Calculated properties

compound & symmetry & case & measured & method & result \\
\hline
hexagonal boron nitride & - & under 1 GPa pressure & BN (hexagonal, P63/mmc) at ambient pressure: band gap = 6.4 eV (approximate) & HSE06@PBE & computed energy gap 4.63 eV \\
HfVTiO$_{6}$ & P3m1, No. 156 & under 15 GPa pressure & - & LDA & a-axis length 3.370 angstrom; c-axis lattice parameter 8.057 angstrom; mass density 7.824 g/cc; mean nearest-neighbor separation 1.991 angstrom; shortest V–neighbor distance in the first coordination shell 1.903 angstrom; longest V–neighbour distance in the first coordination sphere 2.027 angstrom \\